Simulation summary

ordered BaTe0.75Se0.25 in Pm-3m (using the Ba4PoTe3 cell parameters) was studied in PBEsol (remark: without LO-TO splitting), where its highest optical phonon frequency at Γ equals 99 1/cm.

Within r2SCAN, Al1 P1 S2 Se2 in P1 is found to have a cell volume per atom of 24.8 Å^3/atom.

Sc1 Se1 Te1 in Cm was studied in LDA, where its N(E) within ~0.4 eV of EF equals 0.214 states/eV per atom and its excess enthalpy over a mechanical mixture of C2/m ScSe2 and C2/m ScTe2 equals 30.01 meV/atom.

Within SG4, LiNbO3-type MgTiO3 in R3c is found to have a harmonic mean of the directional hole effective masses of 1.905 mₑ.

Within HSE06, ordered Mg0.2Zn0.8Te in I-4m2 is found to have a theoretical band gap of 2.34 eV.

ordered BeSe0.5Te0.5 in I-42d (biaxially strained by +2.25% in the (100) plane, cell otherwise fixed) was studied in vdW-DF-cx, where its strain energy per atom equals 9.096 meV/atom and its mean in-plane stress σ∥ (positive = tensile) equals 3.159 GPa.

Within r2SCAN, Ge1 In1 Te2 in R-3m (+3% equibiaxial strain in (0001)) is found to have a resistivity–mean free path product in the basal plane of 16.95 10⁻¹⁶ Ω m², a c-axis resistivity–mean free path product of 13.54 10⁻¹⁶ Ω m², a strain energy per atom of 10.32 meV/atom and a mean in-plane stress σ∥ (positive = tensile) of 1.864 GPa.

Br5 Cs2 I1 Ti1 in I4mm (+0.5% equibiaxial strain in (110)) was studied in r2SCAN+rVV10, where its theoretical band gap equals 1.31 eV.

Within MACE-MPA-0 (machine-learned potential), V2MoCr in Fm-3m (-0.75% uniaxial strain along [110]) is found to have a cell volume per atom of 13.5 Å^3/atom.

Within HSE06, ZrTiPbS2 in Cmcm is found to have a cell volume per atom of 20.5 Å^3/atom.

Within HSE06, Ag1 Au2 Sb2 Sn1 in P-4m2 is found to have a theoretical band gap of 0.00 eV.

Within HSE06, Al3 Nb1 Rh2 in P4/mmm (-2% equibiaxial strain in (001)) is found to have a cell volume per atom of 14.0 Å^3/atom.